{"compound": "amorphous In-Ga-Zn-O (In:Ga:Zn = 1:3:2)", "system": "O atom (neighbours Ga at 1.81 Å (which has 4 O), In at 2.11 Å (5 O), In at 2.34 Å (5 O); 2.06 Å from the defect) at an O vacancy (charge +2; the missing O was bonded to 1 In, 1 Ga and 1 Zn; nearest metals Zn at 1.7 Å, Ga at 2.0 Å, In at 2.3 Å, Ga at 2.6 Å and Ga at 2.8 Å)", "method": "r2SCAN ΔSCF", "remark": "not checked against measurements; a learned potential made the glass; without the cell's charged background, about 0.2 eV higher per unit of positive charge", "core-electron binding energy shift ΔCEBE of O 1s from the O mean in the defect-free film [eV]": 0.39}